DFT results

the reaction AlHI* → AlI* + H* on Mo(110) by harmonic transition-state theory on rev-vdW-DF2 (remark: this method missed its lab check on barriers) → log10 of the backward rate constant in s⁻¹ (300 °C, per site at unit coverages) 11.0
dissociation of adsorbed SiClI<sub>3</sub> into SiI<sub>3</sub>* and Cl* on Si-terminated NbSi<sub>2</sub>(10-12) by harmonic transition-state theory on RPBE//rev-vdW-DF2 (remark: the path may rise further; only an estimate, as no saddle converged) → log10 of the backward rate constant in s⁻¹ (300 °C, per site at unit coverages) 1.3, log10 of the reaction probability per collision from the gas (300 °C) -9.5
WO<sub>2</sub>I<sub>2</sub>(a) → WO<sub>2</sub>I(a) + I(a) on the Si-terminated (112) face of the tetragonal polymorph of WSi<sub>2</sub> by harmonic transition-state theory on r²SCAN+rVV10//rev-vdW-DF2 (remark: the same calculation in rev-vdW-DF2 missed its lab check on barriers; the saddle is mainly another motion than the bond's breaking) → log10 of the backward rate constant in s⁻¹ (300 °C, per site at unit coverages) 2.0, log10 of the reaction probability per collision from the gas (300 °C) 0.0
reaction CH<sub>3</sub>CH<sub>2</sub>OH* + F* → CH<sub>3</sub>CH<sub>2</sub>O* + HF* on the Ir(111) surface by harmonic transition-state theory on r²SCAN+rVV10//rev-vdW-DF2 (remark: the same calculation in rev-vdW-DF2 missed its lab check on barriers) → log10 of the backward rate constant in s⁻¹ (300 °C, per site at unit coverages) 12.6
loss of one I atom from adsorbed AlClI<sub>3</sub> to the Al/Ir-terminated IrAl(110) surface, leaving AlClI<sub>2</sub>* and I* by harmonic transition-state theory on RPBE//rev-vdW-DF2 (remark: the saddle has no imaginary mode on a rigid slab; further bonds break past the saddle) → log10 of the backward rate constant in s⁻¹ (300 °C, per site at unit coverages) 6.1
Si<sub>3</sub>H<sub>8</sub>* + F* reaction yielding SiH<sub>3</sub>SiH<sub>2</sub>SiH<sub>2</sub>* + HF* on the Si-terminated (021) face of TiSi<sub>2</sub> in the C49 structure (axis convention a < c < b) by harmonic transition-state theory on rev-vdW-DF2 (remark: this method missed its lab check on barriers; the surface itself rearranges; a lower path, on which other bonds change too, may exist; a much lower path may exist) → log10 of the backward rate constant in s⁻¹ (300 °C, per site at unit coverages) -0.2
the reaction MoOI4* → MoI4* + O* on Si-terminated tetragonal MoSi2(112) by harmonic transition-state theory on r²SCAN+rVV10//rev-vdW-DF2 (remark: the same calculation in rev-vdW-DF2 missed its lab check on barriers; an earlier saddle may be higher) → log10 of the backward rate constant in s⁻¹ (300 °C, per site at unit coverages) 8.0, log10 of the reaction probability per collision from the gas (300 °C) 0.0
elementary step Al(C2H5)3Cl* + RuCl3* → Al(C2H5)2Cl* + Ru(C2H5)Cl3* on Al-terminated RuAl(100) by harmonic transition-state theory on optB88-vdW//rev-vdW-DF2 (remark: the same calculation in rev-vdW-DF2 missed its lab check on barriers; close to its periodic image, so may depend on the cell's size; the barrier may be far too high, as the path may not begin at the reactant's lowest pose; only an estimate, as no saddle converged) → log10 of the backward rate constant in s⁻¹ (300 °C, per site at unit coverages) -3.7